{"compound": "monoclinic Al₂Cu", "space_group": "C2/m", "system": "+0.5% biaxial strain in the (001) plane", "method": "EAM (force field)", "strain energy per atom [meV atom⁻¹]": 0.726, "average in-plane stress (tensile positive) [GPa]": 1.711}